Computed values

Task: estimate the r2SCAN+rVV10 result for lanthanum copper germanide (LaCu$_3$Ge) (Cmcm).
Answer: rigidity modulus 31 GPa and elastic modulus (E) 84 GPa

Task: estimate the DFT-r2SCAN result for Zr5Si4 (Pnma).
Answer: bulk modulus B$_0$ 138 GPa